{"formula": "monoclinic Ni3VAsO8", "sg": "C2/m", "xc": "PBE+U", "magnetic moment [Bohr magnetons per atom]": 0.46}
{"formula": "TiMoGe2Si2", "sg": "C2", "case": "+2.4% biaxial strain in the (100) plane", "xc": "PBEsol", "lattice parameter a [Å]": 4.753, "cell length b [Å]": 8.572, "c-axis length [Å]": 5.044, "density [g/cm³]": 6.422, "average nearest-neighbour interatomic distance [Å]": 2.571, "smallest first-neighbour distance of titanium [Å]": 2.595}